Calculated properties

PBEsol predicts that IrRhAl2 (P4/mmm, #123) has a min. optical phonon freq. at Γ (imag. as negative) of 137.6 cm⁻¹.
MACE-MPA-0 (machine-learned potential) gives NbTi5C2N2 (C2, #5) a min. optical phonon freq. at Γ (imag. as negative) of 174.8 cm⁻¹.
PBEsol predicts that wurtzite SiGe (P63mc) (+1.2% biaxial strain in the (0001) plane) has a min. optical phonon freq. at Γ (imag. as negative) of 64.97 cm⁻¹.
MACE-MPA-0 (machine-learned potential) gives LiAgBrI (R3m, #160) a min. optical phonon freq. at Γ (imag. as negative) of 17.30 cm⁻¹.
CHGNet 0.3.0+D3(BJ) (machine-learned potential) gives tetragonal rutile tin(IV) oxide (-1.5% uniaxial strain along [001]) a min. optical phonon freq. at Γ (imag. as negative) of 77.90 cm⁻¹.
TPSS predicts that rutile titanium(IV) oxide (P42/mnm, #136) (+1% biaxial strain in the (001) plane) has a min. optical phonon freq. at Γ (imag. as negative) of 125.2 cm⁻¹.
PBE predicts that cotunnite hafnium(IV) oxide (at 4.5 GPa) has a min. optical phonon freq. at Γ (imag. as negative) of 82.20 cm⁻¹, a mean electronic dielectric constant ε_∞ of 5.650 and a n_∞ (orientational average) of 2.377. In the lab, HfO2 (phase not stated) at ambient pressure shows an electronic permittivity of 4 (refractive index squared) and a refractive index of 1.95 (infrared).
LDA gives AgIn (P4/mmm) a min. optical phonon freq. at Γ (imag. as negative) of 80.36 cm⁻¹.
CHGNet 0.3.0 (machine-learned potential) gives half-Heusler MgNiBi (at 2 GPa) a min. optical phonon freq. at Γ (imag. as negative) of 90.33 cm⁻¹.
PBEsol gives thallium indium sulfide-III (P63/mmc, #194) (+2% biaxial strain in the (11-20) plane, other dimensions held) a min. optical phonon freq. at Γ (imag. as negative) of 29.82 cm⁻¹.
PBEsol gives MgGeN2 (R-3m) a min. optical phonon freq. at Γ (imag. as negative) of 213.1 cm⁻¹, a mean electronic dielectric constant ε_∞ of 6.226, a n_∞ (orientational average) of 2.495 and an extraordinary minus ordinary refractive index of -0.206.
PBEsol gives HfZr3N4 (Pm-3m) a min. optical phonon freq. at Γ (imag. as negative) of 166.5 cm⁻¹.